With r²SCAN Berry phase and orbital centroids, we obtain for C-doped hBN (dopants on B sites (-1,-2), (-3,-3) and N sites (-1,-2), (-1,-3)) at a lattice strain of (−1, −1)% a Stark dipole moment of 23.6 D.